Simulation summary

formula  case  functional  net spin on all the Br atoms [electrons]  net spin on all the Hf atoms [electrons]  net spin on all the O atoms [electrons]
monoclinic HfO2  Br on the O site, charge 0, spin 1/2, on the O site with 3 Hf at a mean 2.08 Å, about C1 symmetry  PBEsol on HSE06 geometries  0.01  0.65  0.34